First-principles data

crystal  system  method  remark  result
amorphous Al₂O₃ surface with an OH density of 7.2 nm⁻²  reaction O-H* + Mo(cht)(CO)3 → O-Mo(CO)3(cht·H)* (Mo(cht)(CO)3 = tricarbonyl(cycloheptatriene)molybdenum), at a gas pressure of 10 Pa, in a 1.11 nm² simulation cell  transition-state theory on optB88-vdW//r2SCAN+rVV10  r2SCAN+rVV10 missed its lab check on sticking probabilities; a lower path may exist; includes a surface proton's move; one patch of a glass that a learned potential made; the product can fall back, so it assumes a further step that takes 1 s; the slab has a lower form; with estimated vibrations  log10(net TOF / s⁻¹) at 150 °C, without competing reactions -8.6; log10(net TOF / s⁻¹) at 250 °C, without competing reactions -9.8; log10(net TOF / s⁻¹) at 350 °C, without competing reactions -10.7; log10(net TOF / s⁻¹) at 450 °C, without competing reactions -11.3
amorphous SiO₂ surface with an OH density of 4.1 nm⁻²  reaction O-[C4H12NSi]* + MoOCl4 → O-MoCl4(O[C4H12NSi])* at a full inhibitor layer of bis(dimethylamino)dimethylsilane (bound by SiMe2(NMe2)2 + H* → SiC4H12N* + C2H7N; 2.1 per nm²), at a gas pressure of 10 Pa, in a 1.45 nm² simulation cell  transition-state theory on HSE06-D3(BJ)//r2SCAN+rVV10  not checked against measurements; its electronic state is in doubt; one patch of a glass that a learned potential made; the adsorbed precursor is ionized, so this holds only at about one per cell; the product can fall back, so it assumes a further step that takes 1 s; the slab has a lower form; with estimated vibrations  log10(net TOF / s⁻¹) at 250 °C, without competing reactions -15.7; log10(net TOF / s⁻¹) at 400 °C, without competing reactions -15.3; log10(net TOF / s⁻¹) at 550 °C, without competing reactions -15.1
clean (0001) facet of Ru  reaction Hf(NMe2)4 → C8H23HfN4* + H* (by C-H scission; Hf(NMe2)4 = tetrakis(dimethylamido)hafnium) at a full inhibitor layer of diethyl sulfide (bound by Et2S → C2H5S* + C2H5*; 2.5 per nm²), at a gas pressure of 10 Pa, in a 1.57 nm² simulation cell  transition-state theory on optB88-vdW//r2SCAN+rVV10  not checked against measurements; assumes that the H is carried off; the inhibitors move aside, over an unknown barrier; with estimated vibrations  log10(net TOF / s⁻¹) at 150 °C, without competing reactions -8.0; log10(net TOF / s⁻¹) at 250 °C, without competing reactions -7.7; log10(net TOF / s⁻¹) at 350 °C, without competing reactions -7.5
amorphous HfO₂ surface with an OH density of 6.7 nm⁻²  reaction [C6H6N]* + Ru(tmm)(CO)3 → [C6H6N]Ru(tmm)(CO)2* + CO (Ru(tmm)(CO)3 = tricarbonyl(trimethylenemethane)ruthenium) at a full inhibitor layer of aniline (bound by aniline + OH* → C6H6N* + H2O; 4.2 per nm²), less one molecule per cell,, at a gas pressure of 10 Pa, in a 1.19 nm² simulation cell  transition-state theory on optB88-vdW//r2SCAN+rVV10  not checked against measurements; from a constrained structure, not a true saddle; one patch of a glass that a learned potential made; with estimated vibrations  log10(net TOF / s⁻¹) at 150 °C, without competing reactions -20.8; log10(net TOF / s⁻¹) at 250 °C, without competing reactions -16.9; log10(net TOF / s⁻¹) at 350 °C, without competing reactions -14.3